First-principles data

Formula, System, Theory, Remark, Solute-to-nearest-Al distance for the C solute [Å], Solute-to-nearest-Sc distance for the C solute [Å], Solute-to-nearest-N distance for the C solute [Å], Q_Bader(C solute) [e], V_Voronoi of the C solute [Å³]
C interstitial at the coincidence-lattice interface between Al₃Sc(111) and N-terminated TiN(111), "most favorable segregation site, 1 solute per 0.87 nm², supercell with 1:4 surface cells, rotation angle 0°, in-plane strains in TiN of -3.4% and -3.4%", r2SCAN, "an idealized interface, with no sites tried inside the TiN", 2.03, 2.15, 2.59, -3.17, 9.1